Simulation summary

Calculations on MgIn₄P₄Te (P3m1) with r2SCAN+rVV10 yield an atomic volume of 26 Å³ per atom.
Calculations on K₆Mg₃H₄F₈ (I-4m2) with DD-RSH-CAM yield a calculated bandgap difference (lowest direct − fundamental, DD-RSH-CAM) of 0.00 eV.
With DFT (r2SCAN), we obtain for the (101) surface plane of V₂Mn₅Co₂Al₃ (Immm) a surface energy of 2.3 J m⁻².
With DFT (r2SCAN), we obtain for the (110) surface of La2YGa3Al2O12 (I41/acd) a surface energy of 1.4 J m⁻².
Calculations on ScAlN₂ (Pmc2₁) with DFT (r2SCAN) yield a magnetic moment per atom of 0.0 μB per atom.
With r2SCAN+rVV10, we obtain for BiSbSe₄ (Cm) a magnetic moment per atom of 0.0 μB per atom.
Calculations on Cs₂Te₂S (Pnma) with r2SCAN+rVV10 yield a magnetic moment per atom of 0.0 μB per atom.
Calculations on Pa₂NiB₁₀ (Pbam) with DFT (r2SCAN) yield a magnetic moment per atom of 0.0 μB per atom.
Calculations on AlCr₁₂Rh₇O₄₈ (P1) with r2SCAN+U yield a calculated Kane energy at the minimum direct band gap of 0.00 eV, a calculated absorption onset relative to the band gap of 0.14 eV, a Δn(589 nm) of 0.169 and a 589 nm refractive index of 2.99.
With DFT (r2SCAN), we obtain for Ag₂BeSiO₄ (C222₁) a bulk modulus K of 139 GPa.
Calculations on Li₄IrN₂ (P6₃/mmc) with DFT (r2SCAN) yield an enthalpy of formation of -0.3 eV atom⁻¹.
With r2SCAN+U, we obtain for Cu₂CdWO₆ (Pbca) a bulk modulus K of 101 GPa.
Calculations on CsScHf₇O₁₆ (P1) (temperature: 300) with Boltzmann equation in r2SCAN yield an average lattice thermal conductivity at room temperature from the Boltzmann transport equation with r2SCAN of 5.49 W m⁻¹ K⁻¹, a minimum principal component of κph(300 K) from the BTE at the r²SCAN level of 3.32 W m⁻¹ K⁻¹, a lattice thermal conductivity anisotropy ratio κ_max/κ_min at room temperature (BTE, r2SCAN) of 2.87, a mean relative phonon linewidth at room temperature (BTE, r2SCAN) of 1.66 % and a fractional contribution of intermode tunnelling to κph at room temperature from the phonon Boltzmann equation in r2SCAN of 6.06 %.
Calculations on the (010) surface plane of ZnSnN₂ (Pmc2₁) with DFT (r2SCAN) yield an E_vac − E_VBM of 5.6 eV.
With DFT (r2SCAN), we obtain for PrOs₄B₄ (P4₂/n) an atomic volume of 13 Å³ per atom.
Calculations on Ag3GeF7 (Cm) with a model fitted to full electron-phonon transport (PBEsol, on bands fitted to HSE06's) yield a highest direction-averaged electron power factor (PF), modelled by a fit to full matrix elements of 1.3 μW/(cm K²).